DFT results

With DFT-r2SCAN, we obtain for ordered Ti0.5Hf0.5Ga3 (No. 123) a density of 8.311 g/cm³, a mean distance to the nearest neighbour of 2.801 Å, a lattice constant a of 4.008 Å, a lattice constant c of 8.020 Å and a mean distance from the Ti site to its 12 nearest neighbours of 2.805 Å.

Calculations on hexagonal vanadium disilicide with DFT-PBEsol yield a resistivity from phonons at 300 K (in the basal plane) of 62.01 μΩ cm, a resistivity from phonons at 300 K (along c) of 32.66 μΩ cm, an electron-phonon coupling constant λ of 0.370 and an electrons' mean free path at 300 K of 4.224 nm. When VSi2 (P6422) is measured, the resistivity is 59.6 μΩ cm (CrSi2 type, single crystal, in the basal plane, 298 K) and the resistivity is 34.13 μΩ cm (single crystal, along c, 293 K).

Calculations on HfV<sub>2</sub>C<sub>2</sub> (Immm) with HISS+SOC yield a volume of 11.7 Å³/atom.

Calculations on CsKRb<sub>2</sub>Ag<sub>4</sub>Te<sub>4</sub> (I4mm) with DFT-r2SCAN yield a density of 5.348 g/cm³, a mean distance to the nearest neighbour of 3.163 Å, a lattice constant a of 6.951 Å, a lattice constant c of 16.51 Å and a mean distance from the Ag site to its 4 nearest neighbours of 2.960 Å.